rev-vdW-DF2 gives Ta(HN(CH3)2)(N(CH3)2)3N adsorbed on N-terminated ε-TaN(10-11) a shortest Ta–N bond length between adsorbate and surface of 2.17 angstrom, a minimum Ta-Ta bond length between adsorbate and surface of 3.00 angstrom, a shortest N–Ta bond length between adsorbate and surface of 2.04 angstrom, a longest intra-adsorbate Ta-N bond length of 2.41 angstrom and a longest intra-adsorbate C-N bond length of 1.48 angstrom.
r²SCAN predicts that a Sb-on-Ga substitution (Sb_Ga) in InGaZnO4 (#10) (with its cations ordered, in its lowest form at each charge) (remark: not checked against measurements) has a lowest principal value of the elastic dipole tensor for q = +2, EF = E_VBM (positive = expansive) of 8.0 eV, a P2 (principal elastic dipole components ordered P1 ≤ P2 ≤ P3, positive = expansive), q = +2, EF = E_VBM of 11.6 eV and a largest principal value of the elastic dipole tensor in charge state +2 with the Fermi level at the VBM (positive for lattice expansion) of 19.4 eV.
RPBE//rev-vdW-DF2 predicts that the reaction Ni(CH2CHCH2)Cp(g) + 4 SiH3Cl(g) → NiSi2(s) + CpH(g) + CH3CHCH2(g) + 2 SiCl2(g) + 5 H2(g) (remark: this method missed its lab check, putting depositions too far uphill) has a ΔE_elec of reaction of 0.51 eV, a reaction free energy at 200 °C with each gas at 1 bar of -1.97 eV, a reaction free energy at 300 °C with each gas at 1 bar of -2.45 eV and a reaction free energy at 400 °C with each gas at 1 bar of -2.94 eV.
HSE06 gives O vacancy with added N near the amorphous SiO2/amorphous InGaZnO4 interface (2.2 Å into the amorphous InGaZnO4 from interface 1) (remark: one site in one model; a lower structure may be missing; a nearby site is lower; a lower state of another sort isn't counted; includes a wider rearrangement of the stack; an unsure charge correction; not checked against measurements) a dissociation energy for release of a free N atom, EF = E_VBM of a-InGaZnO4 of 5.69 eV and a binding energy of N relative to a free N atom (positive if bound), Fermi level at midgap of amorphous InGaZnO4 of 3.06 eV.
HSE06 predicts that a F–F defect pair (F_i–F_i) in 4H-SiC (4H polytype, charge -1, spin 1/2, about Cs symmetry, nucleus: Si with 4 C at 1.89 Å, 3.04 Å from the atom with the most spin) (remark: this charge is never the stable one) has a Voronoi spin population of the atom of 0.002 electrons and a local s-channel spin population (PAW-sphere projection) of 0.001 electrons.
r²SCAN predicts that an O atom (bonded to 1 Ga and 3 Zn at 1.86 to 2.03 Å) in a-In–Ga–Zn–O with cation ratio In:Ga:Zn = 1:3:6 (defect-free, quenched sample 2) (remark: such values missed their lab check; a learned potential made the glass) has a ¹⁷O quadrupolar coupling constant C_Q of -1.66 MHz and an EFG asymmetry parameter η of 0.78.
HSE06 predicts that Zn on B's site in BN (F-43m) (charge +1, 2 unpaired electrons) (remark: rough, as its spin state depends on the k-points) has a minimum zinc–nitrogen separation r_min of 1.78 angstrom, a Zn–N stretching force constant for the nearest N atom of 22.5 eV/Å², a d(Zn–N) for the 2nd–4th nearest N atoms of 1.83 angstrom and a Zn–N stretching force constant for the 2nd to 4th nearest N atoms of 14.3 eV/Å².
HSE06 (relaxed in HSE06) predicts that the N_O defect in a-In-Zn-O (In/Zn = 5/1) (at an O site originally bonded to Zn at 1.97 Å, Zn at 2.01 Å, In at 2.16 Å, In at 2.18 Å) (remark: a learned potential made the glass; not checked against measurements, and a related check on crystals missed; the RPA puts such levels lower in energy; one site in one model) has an Ec − ε(1-/1+) of 0.34 eV.